Calculated properties

1. the reaction SiH4* → SiH3* + H* on Co/Si-terminated CoSi(100) precovered with 13.7 Si per nm², 1.17 nm² cell: rev-vdW-DF2 Si-H distance in the transition state (breaking bond) 1.69 Å, magnitude of the transition state's imaginary frequency (rigid slab) 344 cm-1, net Bader charge on the adsorbate in the transition state -0.20 e, zero-point correction to the forward barrier -0.07 eV
2. the reaction SiH4* → SiH3* + H* on Si-terminated IrSi(011) (axes b < a < c) precovered with 2.5 CH2CHCH2 per nm², 1.57 nm² cell: rev-vdW-DF2 Si-H distance in the transition state (breaking bond) 1.61 Å, magnitude of the transition state's imaginary frequency (rigid slab) 53 cm-1, net Bader charge on the adsorbate in the transition state 0.03 e, zero-point correction to the forward barrier 0.00 eV
3. elementary reaction SiHCl3* → SiCl3* + H* on the Si-terminated (111) surface of C54-phase TiSi2 at a preadsorbed Cl coverage of 10.3 nm⁻², surface cell area 1.36 nm²: rev-vdW-DF2 (remark: the layer has a lower arrangement that the search missed; the barrier may be too high, as the path starts above the reactants' lowest state; the surface itself rearranges; counts from the reactant's rearranged layer; the top may be too high, as its layer is in a higher form than the reactant's; may include a further rebuilding of the surface; a lower path, on which other bonds change too, may exist) Si-H distance in the transition state (breaking bond) 2.26 Å, magnitude of the transition state's imaginary frequency (rigid slab) 844 cm-1, net Bader charge on the adsorbate in the transition state -0.61 e, zero-point correction to the forward barrier -0.10 eV